Calculated properties

MgNi₂Sn (No. 225)
functional: DFT (PBE)
magnetic moment: 0.0 Bohr magnetons per atom

Rb₄UO₅ (No. 87)
functional: r2SCAN meta-GGA
magnetic moment: 0.0 Bohr magnetons per atom

Au₃TaTe₄ (No. 215)
functional: r²SCAN, of the electrons alone, at long wavelengths
Δn: 0.000
optical refractive index: 3.109

BaSr3H4I4 (Pmm2)
functional: r²SCAN+rVV10
mean atomic volume: 26 Å^3/atom

ReB₆ (No. 187)
functional: DFT (PBEsol)
magnetic moment: 0.0 Bohr magnetons per atom

TlLuS₂ (No. 166)
functional: r²SCAN, of the electrons alone, at long wavelengths
Δn: 0.138
optical refractive index: 2.615

ilmenite-type NaNbO₃ (No. 148), gap: HSE06
functional: the Bethe-Salpeter equation (on r²SCAN's bands, from HSE06's gap)
first bright exciton energy (based on the HSE06 gap): 4.41 eV

GeBr₂ (No. 58)
functional: optB86b-vdW
magnetic moment: 0.0 Bohr magnetons per atom